DFT results

## α-cristobalite SiO2(101) with 4.9 single silanols per nm², band of the Si-O stretch of OH bonded to Si (mixed with the bend of OH bonded to Si; motion of the slab's own bonds; the lower in wavenumber of 2 such; one mode per cell) at the reacting site after the step O-H* + MoOCl4 → O-MoOCl3* + HCl, 1.6 nm² cell
r2SCAN+rVV10 results
remark: such values missed their lab check in r2SCAN+rVV10; the product may have lower forms; less sure, as it couples to atoms that were held
harmonic vibrational frequency: 880 cm^-1

## SiCl4 on the (111) surface of iridium
rev-vdW-DF2 results
ΔZPE_ads: 0.02 eV
total net Bader charge summed over the adsorbate atoms: 0.01 e
change in work function due to adsorption of one adsorbate per 1.03 nm²: -0.46 eV
wavenumber of the stiffest harmonic adsorbate mode: 594 cm^-1

## reaction Ru(acac)2(CO)2* → Ru(acac)(CO)2* + acac* on Ru(0001) precovered with 1.3 acac per nm², 1.59 nm² cell, acac: acetylacetonate
rev-vdW-DF2 results
remark: the barrier may be too high, as the path starts above the reactants' lowest state; the saddle is mainly another motion than the bond's breaking
transition-state Ru–O bond length for the bond being broken: 2.20 angstrom
ν‡ (magnitude of the imaginary frequency, fixed slab): 98 cm^-1
Bader charge on the adsorbate in the transition state (net): -1.45 e
change in forward activation energy on including zero-point energy: -0.05 eV

## (111)-oriented silicon in which every top surface atom carries one H atom, etch step (*Si)GeCl3 + H2O(g) → *SiH + GeCl3(OH)(g) (H2O breaking the last Ge-Si back bond), 1.15 nm² surface cell
transition-state theory on HSE06-D3(BJ)//r2SCAN+rVV10 results
remark: r2SCAN+rVV10 missed its lab check on barriers
decadic logarithm of the barrier-crossing frequency per vacant site in s⁻¹ from the gas at 1 Torr and 25 °C: -35.1
decadic logarithm of the barrier-crossing frequency per vacant site in s⁻¹ from the gas at 1 Torr and 250 °C: -18.9
decadic logarithm of the barrier-crossing frequency per vacant site in s⁻¹ from the gas at 1 Torr and 600 °C: -10.1
log10 of the elementary-step rate constant in s⁻¹ from the adsorbed state at T = 25 °C: -29.6
log10 of the elementary-step rate constant in s⁻¹ from the adsorbed state at T = 250 °C: -12.2

## gas-phase reaction Cr(CO)5(SMe2) → Cr(CO)4(SMe2) + CO
a collision-limit estimate on PBE0-D3(BJ) results
remark: not checked against measurements
log10 of the upper limit to the high-pressure-limit rate constant (s⁻¹) at 200 °C: 0.3
log10 of the upper limit to the high-pressure-limit rate constant (s⁻¹) at 300 °C: 3.4
log10 of the upper limit to the high-pressure-limit rate constant (s⁻¹) at 400 °C: 5.6

## β-Si3N4(0001) with 6.0 NH2 and 6.0 NH per nm², etch step (*N)2(*NH)Si(CH3) + HF(g) + H2O(g) → (*N)2(*NH)SiF + CH4(g) + H2O(g) (HF replacing CH3, with H2O as the proton's relay), 1.50 nm² cell
r2SCAN+rVV10 results
computed initial thin-slab band gap including surface states: 3.74 eV
computed gap between the highest occupied and lowest unoccupied levels of the thin slab, surface states included, after the step and loss of any gaseous product: 3.90 eV

## amorphous InGaZnO4, O atom (neighbours Zn at 2.03 Å (which has 5 O), In at 2.16 Å (5 O), Zn at 2.17 Å (5 O), In at 2.27 Å (5 O); 2.69 Å from the defect) at interstitial H (charge -1; as H on metal; nearest metals In at 1.9 Å, In at 2.0 Å, Zn at 3.3 Å, Zn at 3.3 Å and Ga at 3.3 Å)
LAK ΔSCF on r2SCAN geometries results
remark: not checked against measurements; a learned potential made the glass; usually not the lowest form at this charge; without the cell's charged background, about 0.2 eV higher per unit of positive charge
ΔBE(O 1s) relative to the O mean in the defect-free film: -0.92 eV

## electron-attachment-induced cleavage of vapor-phase MoHCl3 into neutral MoCl3 and the atomic hydrogen anion
ωB97M-V//ωB97X-D3(BJ) results
remark: not checked against measurements
thermochemical reaction threshold ΔE(0 K): 1.59 eV

## a regular In-O bond near the interface of amorphous Al2O3 on amorphous InGaZnO4, 2.0 Å into the amorphous InGaZnO4 from interface 1, total charge 0, reaction: In-O + H2O → In-OH + H-O
r²SCAN results
remark: one path at one site in one model; the bonds that change differ from those named; not checked against measurements
forward barrier height: 0.26 eV
barrier height for the reverse reaction: 0.42 eV
reaction energy: -0.16 eV

## (110) surface of NiAl with 1.1 terrace F per nm², etch step *Al + *F → AlF(g) (the Al is an adatom, and takes F from the terrace), 0.92 nm² surface cell
rev-vdW-DF2//r2SCAN+rVV10 results
remark: not checked against measurements; another form of the site takes a further ligand with no barrier
activation barrier: 0.03 eV
reverse activation energy from the adsorbed products: 1.31 eV
overall energy barrier, desorption included (largest energy rise from any state to any later state): 2.14 eV

## freestanding (100)-oriented film of θ-phase Al2O3 (C2/m, 6 cation layers thick), Miller indices referred to a 11.8 × 2.9 × 5.6 Å cell, 2×1 surface cell, 1 H2O adsorbed per 33 Å² cell on each surface
one-shot HSE06 on r2SCAN+rVV10 orbitals and geometries results
remark: not checked against measurements
formation energy from bulk corundum (α, R-3c) and free H2O molecules at 0 K: 114.6 meV per cation
energy of the crystal that it was cut from relative to the bulk α (corundum, R-3c) phase: 45.1 meV per cation

## TiSi2 [Fddd], interstitial Ti, with a the shortest axis and c the longest
PBEsol + transition-state theory with r2SCAN vibrations results
remark: the same calculation in r2SCAN missed its lab check on diffusion in compounds
log10 of the defect diffusion coefficient along the c axis in cm²/s at 300 °C: -10.0